Task: estimate the SevenNet-l3i5 (machine-learned potential) result for RbMn2Cr3S8 (#8).
Answer: volume 18.9 Å³/atom

Q: What does PBEsol give for NbCuSe2(11-20) surface (#186) (3.5 Å thick film)?
A: The work function is 4.68 eV.

Q: What does SG4 give for the neutral point defect V_La in LaYP2 (#166) (simulation box of 28 atoms)?
A: The density of states within about 0.4 eV of the Fermi level is 0.439 states/eV per atom.

Q: What does PBEsol give for a neutral Co vacancy in TiFeCoGa (F-43m) (32-atom cell, from the pure elements)?
A: The formation energy is 2.03 eV.

Q: What does r2SCAN+rVV10 give for Sc3As2S (Immm)?
A: The volume is 19.4 Å³/atom.

Task: estimate the LDA result for the neutral point defect V_Te (site 4 of 7) in ScGeSb3Te7 (#156) (36-atom simulation cell, with respect to the elemental phases) (remark: doubtful: it includes the strain energy of another functional's geometry).
Answer: formation energy 2.18 eV

Q: What does TASK give for SbTeCl (#156)?
A: The hole mass (harmonic mean over directions) is 0.885 m_e.

Q: What does PET-MAD-S 1.6 (machine-learned potential) give for the point defect In_Ti (site 1 of 2) in NbTi3O8 (#12) (1 in every 12 substituted)?
A: The substitution energy is 3.70 eV.

Q: What does r2SCAN+rVV10 give for CrSb3Se4S4 (#12)?
A: The magnetic moment is 0.18 μB/atom.

Q: What does PBEsol+U give for the (110) surface of Cu2Ge3O8 (C2/m) (9.7 Å film) (remark: not the ground state)?
A: The largest spin moment on one atom is 0.684 μB.

Task: estimate the PBEsol result for Y4SiGeS2(100) surface (#119) (14.1 Å thick film).
Answer: surface energy 0.83 J/m2

Q: What does HSE06 give for Cs3VO2S2(100) surface (#44) (6.5 Å thick film)?
A: The electron affinity is 0.90 eV.

Q: What does WC give for BaCaZnNSb (P21/m)?
A: The formation energy is -0.93 eV/atom.

Task: estimate the PBEsol result for a (11-20) film of YCuP (about 8 Å thick (on the ordered crystal's own axes)).
Answer: calculated band gap 0.00 eV

Q: What does optPBE-vdW give for a (110) film of Pd4AuCu (about 12 Å thick, with Ag for the outermost Au)?
A: The density of states within about 0.2 eV of the Fermi level is 1.310 states/eV per atom.

Q: What does PET-OMat-S (machine-learned potential) give for the neutral point defect V_Mn in LaMn2Rh3 (#191) (36-atom simulation cell, with respect to the elemental phases)?
A: The formation energy is 0.92 eV.